DFT results

HSE06+D3(BJ) run on Sn₄PtS₁₀ (P3̄m1), neutral Sn vacancy (site 1 of 2), 45 atoms/cell (remark: doubtful) finished: calculated maximum gap around the Fermi energy = 0.556 eV, total spin magnetic moment of the cell = 2 Bohr magnetons, largest atomic spin magnetic moment = 0.610 Bohr magnetons
HSE06 run on Be₂Sn₂P₃As (C2) finished: calculated maximum gap around the Fermi energy = 1.475 eV, calculated highest occupied to lowest unoccupied eigenvalue gap = 1.475 eV